DFT results

[r²SCAN+rVV10] Pr2Rh3Ir3B4 in P6/mmm: max. plasma freq. = 6.48 eV, ratio of the highest to the intermediate plasma energy ħω_p = 2.3
[r²SCAN+rVV10] YIrSn in P-62m: max. plasma freq. = 4.20 eV, ratio of the highest to the intermediate plasma energy ħω_p = 1.5
[r²SCAN+rVV10] PtTaTe5 in Cmcm: max. plasma freq. = 4.22 eV, ratio of the highest to the intermediate plasma energy ħω_p = 1.4
[r²SCAN+rVV10] Zr5FeSn2 in I4/mcm: max. plasma freq. = 3.77 eV, ratio of the highest to the intermediate plasma energy ħω_p = 2.3
[r²SCAN+rVV10] NaNi2As2 in R-3: max. plasma freq. = 5.37 eV, ratio of the highest to the intermediate plasma energy ħω_p = 6.5
[r²SCAN+rVV10] PdNb2Se5 in C2/m: max. plasma freq. = 1.14 eV, ratio of the highest to the intermediate plasma energy ħω_p = 1.1
[r²SCAN+rVV10] LaIr3B2 in P6/mmm: max. plasma freq. = 4.71 eV, ratio of the highest to the intermediate plasma energy ħω_p = 1.4
[r²SCAN+rVV10] CsPd3Bi3 in P6_3/m: max. plasma freq. = 4.99 eV, ratio of the highest to the intermediate plasma energy ħω_p = 3.7
[r²SCAN+rVV10] PdSeF in P4_2/mmc: max. plasma freq. = 7.94 eV, ratio of the highest to the intermediate plasma energy ħω_p = 4.8
[r²SCAN+rVV10] Ba3MnN3 in P6_3/m: max. plasma freq. = 2.70 eV, ratio of the highest to the intermediate plasma energy ħω_p = 7.8
[r²SCAN+rVV10] Lu4ReTe2 in R-3m: max. plasma freq. = 2.76 eV, ratio of the highest to the intermediate plasma energy ħω_p = 1.1
[r²SCAN+rVV10] ZrNi4P2 in P42/mnm: max. plasma freq. = 3.51 eV, ratio of the highest to the intermediate plasma energy ħω_p = 1.1
[r²SCAN+rVV10] Chevrel phase HoMo6S8: max. plasma freq. = 2.19 eV, ratio of the highest to the intermediate plasma energy ħω_p = 2.0
[r²SCAN+rVV10] Hf3Zr9O4 in R32: max. plasma freq. = 2.17 eV, ratio of the highest to the intermediate plasma energy ħω_p = 1.6
[r²SCAN+rVV10] LaRuH4 in Ama2: max. plasma freq. = 5.64 eV, ratio of the highest to the intermediate plasma energy ħω_p = 6.5
[r²SCAN+rVV10] Ti3PtN in P4/mbm: max. plasma freq. = 3.61 eV, ratio of the highest to the intermediate plasma energy ħω_p = 1.3
[r²SCAN+rVV10] CaNi4As2 in P4_2/mnm: max. plasma freq. = 3.55 eV, ratio of the highest to the intermediate plasma energy ħω_p = 1.2
[r²SCAN+rVV10] Ba3Si4 in Immm: max. plasma freq. = 3.91 eV, ratio of the highest to the intermediate plasma energy ħω_p = 1.8
[r²SCAN+rVV10] ZrRuAs in P-62m: max. plasma freq. = 4.08 eV, ratio of the highest to the intermediate plasma energy ħω_p = 2.3
[r²SCAN+rVV10] LaPdSnH2 in P63/mmc: max. plasma freq. = 5.38 eV, ratio of the highest to the intermediate plasma energy ħω_p = 1.5
[r²SCAN+rVV10] Zr2SnSb3 in Pmc2_1: max. plasma freq. = 3.47 eV, ratio of the highest to the intermediate plasma energy ħω_p = 1.1
[r²SCAN+rVV10] Li5B4C6 in C2/m: max. plasma freq. = 4.06 eV, ratio of the highest to the intermediate plasma energy ħω_p = 1.1
[r²SCAN+rVV10] Y3CI4 in C2/m: max. plasma freq. = 2.74 eV, ratio of the highest to the intermediate plasma energy ħω_p = 4.2
[r²SCAN+rVV10] Pr3TiSb5 in P63/mcm: max. plasma freq. = 4.83 eV, ratio of the highest to the intermediate plasma energy ħω_p = 2.3
[r²SCAN+rVV10] CaPdN in P4/mmm: max. plasma freq. = 7.93 eV, ratio of the highest to the intermediate plasma energy ħω_p = 4.1
[r²SCAN+rVV10] NdRu2Rh2B4 in P-4: max. plasma freq. = 3.62 eV, ratio of the highest to the intermediate plasma energy ħω_p = 2.8
[r²SCAN+rVV10] La6Ge3I5 in C2/m: max. plasma freq. = 2.21 eV, ratio of the highest to the intermediate plasma energy ħω_p = 1.2
[r²SCAN+rVV10] Y4CI5 in C2/m: max. plasma freq. = 2.53 eV, ratio of the highest to the intermediate plasma energy ħω_p = 2.3
[r²SCAN+rVV10] CaPdSb in Pnma: max. plasma freq. = 4.68 eV, ratio of the highest to the intermediate plasma energy ħω_p = 1.3
[r²SCAN+rVV10] La3Ac3B2N7 in Cm: max. plasma freq. = 2.37 eV, ratio of the highest to the intermediate plasma energy ħω_p = 1.6
[r²SCAN+rVV10] Na2Ni3As3 in P-6m2: max. plasma freq. = 5.26 eV, ratio of the highest to the intermediate plasma energy ħω_p = 3.4
[r²SCAN+rVV10] BaSi5 in Imma: max. plasma freq. = 7.48 eV, ratio of the highest to the intermediate plasma energy ħω_p = 3.6